Simulation summary

With DFT-PBEsol, we obtain for HfSc₃Ru₆Ni₂ in R3m, No. 160 a DOS within ~0.4 eV of EF of 0.901 states/eV per atom. Calculations on TaRh in Pmma, No. 51 with r²SCAN+SOC yield a DOS within ~0.4 eV of EF of 0.781 states/eV per atom. With DFT (r2SCAN), we obtain for InNi₈CuSn₂ in P3m1, No. 156 (on the lattice of PdNi8CuSn2) a DOS within ~0.4 eV of EF of 0.761 states/eV per atom. Calculations on Cu₂CoS₃ in Pmmn, No. 59 with SCAN+rVV10 yield a DOS within ~0.4 eV of EF of 0.560 states/eV per atom.